{"formula": "Y2Al3In3N8", "sg": "R-3m, rhombohedral", "xc": "TPSS", "remark": "doubtful: it includes the strain energy of another functional's geometry", "excess enthalpy over a mechanical mixture of R-3m YIn3N4 and R-3m YAl3N4 [meV per atom]": 72.08}